HfTaRe2 in Fm-3m, no. 225 was studied in r²SCAN, where its formation energy equals -0.44 eV/atom.
Within Boltzmann equation in r2SCAN, chalcopyrite ZnGeP2 in I-42d is found to have a relative coherence contribution to the lattice thermal conductivity at room temperature (BTE, r2SCAN) of 0.50 %, an anisotropy factor κ_lat(max)/κ_lat(min) at room temperature from the BTE with the r2SCAN meta-GGA of 1.00, a smallest principal value of the lattice thermal conductivity tensor at room temperature from the Boltzmann transport equation with r²SCAN of 41.52 W/mK, an average frequency-normalised phonon linewidth at room temperature (Boltzmann transport, r2SCAN) of 0.71 % and an average lattice thermal conductivity at room temperature (r2SCAN) of 41.6 W/mK. In experiments on it, the thermal conductivity is 36 W/(m K) (chalcopyrite, single crystal).
Within r²SCAN, W2Mo3Si3 in Ibam is found to have a calculated density of 10.80 g/cc, a signed distance to the hull of all other phases (positive above) of 19 meV atom⁻¹, a crystal binding energy relative to isolated atoms of 6.15 eV/atom and a DOS at the Fermi level of 0.47 per eV per atom.
Th2Se2S in R-3m was studied in r²SCAN, where its E(first peak) − E(first inflection) equals 3.2 eV.